DFT results

At the r²SCAN+rVV10 level, Ba₃Zn₂Sb₂Te₂ in R3̄m, #166 shows a magnetic moment of 0.00 μB/atom. At the r²SCAN+U level, Ba₂CoSbO₆ in P4/mbm, #127 shows a magnetic moment of 0.00 μB/atom. At the r²SCAN0 level, NaPF6 in Ia-3 shows a magnetic moment of 0.00 μB/atom. At the r²SCAN level, Li₇Sn in Pm3̄, #200 shows a magnetic moment of 0.00 μB/atom. According to r²SCAN+rVV10, delafossite AgTaN₂ in R3̄m, #166 has a magnetic moment of 0.00 μB/atom. At the PBE level, Cs₁₀Pd₃Pt₂ in Immm, #71 shows a magnetic moment of 0.00 μB/atom. According to r²SCAN, LaAuSi in P63/mmc has a magnetic moment of 0.00 μB/atom. At the r²SCAN level, SnS₂ in I4̄, #82 shows a magnetic moment of 0.00 μB/atom. According to HSE06, RbInW₂O₈ in P3̄m1, #164 has a magnetic moment of 0.00 μB/atom. According to r²SCAN, Na3GdO3 in I4132 has a magnetic moment of 0.00 μB/atom. According to PBE, AlBO₃ in I4̄m2, #119 has a magnetic moment of 0.00 μB/atom. According to PBE, CuVCl₄ in I4̄, #82 has a magnetic moment of 0.33 μB/atom. At the r²SCAN level, LiIn in P6₃/mmc, #194 shows a magnetic moment of 0.00 μB/atom. At the r²SCAN level, EuThF₆ in P6̄m2, #187 shows a magnetic moment of 0.88 μB/atom. According to r²SCAN, Fe6ZnInH2 in Fm-3m has a magnetic moment of 1.49 μB/atom. According to r²SCAN, LuCoH₄ in Cmcm, #63 has a magnetic moment of 0.00 μB/atom.